First-principles data

amorphous In0.8Si0.2O1.6 on GaN was studied in dielectric-dependent PBE0 (remark: a learned potential made the glass), where its computed insulator bandgap E<sub>g</sub> equals 3.498 eV.